{"compound": "TiMo2AlC2", "space_group": "P63/mmc", "method": "r2SCAN meta-GGA", "density of states within about 0.4 eV of the Fermi level [states/eV per atom]": 0.429}
{"compound": "CsRbPdF4", "space_group": "Pmmm", "method": "DFT (PBEsol)", "calculated smallest direct gap [eV]": 1.752}
{"compound": "AuCu4", "space_group": "I4/m", "method": "DFT (PBEsol)", "energy of formation [eV/atom]": -0.02}
{"compound": "Pd4Au3Al", "space_group": "I4/mmm", "method": "DFT-LDA", "calculated band gap [eV]": 0.00}
{"compound": "CaHfCu4Al2", "space_group": "P-6m2", "method": "rVV10", "energy of formation [eV/atom]": -0.27}
{"compound": "SrGaB2O6", "space_group": "R-3", "system": "-1% (0001) biaxial strain", "method": "PET-OMat-S (machine-learned potential)", "volume [Å³/atom]": 11.6}
{"compound": "VGeO4", "space_group": "I-4", "system": "-3% uniaxial strain parallel to [001]", "method": "r2SCAN meta-GGA", "net moment [μB/atom]": 0.17}
{"compound": "SnC7Si4", "space_group": "P1", "method": "r2SCAN meta-GGA", "density of states within about 0.4 eV of the Fermi level [states/eV per atom]": 0.099}